* β-Si3N4(0001) with 6.0 NH2 and 6.0 NH per nm², surface N atom (bonded to 2 H and Si, and to Hf of the adsorbate; 0.2 Å above the adsorbate-free surface's top heavy atom) beside the adsorbed product of the step N-H* + Hf(NEtMe)4 → N-Hf(NEtMe)3* + HNEtMe, coverage 0.67 per nm²: r2SCAN ΔSCF on r2SCAN+rVV10 geometries (remark: its lab check passed, but had no case like this; the product may have lower forms) nitrogen 1s ionisation energy referred to the adsorbate-free surface's vacuum level after calibration against a single measured line 402.58 eV, N 1s core-level shift with respect to the substrate line 2.16 eV, N 1s XPS shift due to initial-state effects, measured from the substrate's own peak 1.48 eV, final-state contribution to the N 1s core-level shift relative to the substrate peak 0.68 eV
* F-covered Si(100)-p(2×1) with all dimers doubly occupied (one F per dimer Si), N atom (bonded to 2 C, and to Si of the surface) of intact adsorbed pyridine, θ = 0.85 nm⁻²: PBEsol ΔSCF on r2SCAN+rVV10 geometries (remark: at best metastable, as a reacted form is lower; less sure, as electrons probably drifted into a level that the hole pulls down) nitrogen 1s ionisation energy referred to the adsorbate-free surface's vacuum level after calibration against a single measured line 406.70 eV